DFT (r2SCAN) gives tetragonal TaCo4Al3 (I4/mmm, tetragonal) a computed energy gap of 0.00 eV.
HSEsol predicts that triclinic SrCd7Zn8Te12Se4 (P1, triclinic) has a computed energy gap of 1.70 eV.